Calculated properties

r²SCAN gives MgScGaS4 in Imma an average electron effective mass of 0.25 m_0.

HLE17 predicts that monoclinic PoCl in #12 (remark: doubtful) has an average electron effective mass of 0.29 m_0.

rev-vdW-DF2 gives rhombohedral PbIn₂CaBr₆ in #146 an average electron effective mass of 1.11 m_0.

GGA-PBEsol predicts that rhombohedral Zn₂CdMg₂O₅ in #160 has an average electron effective mass of 0.19 m_0.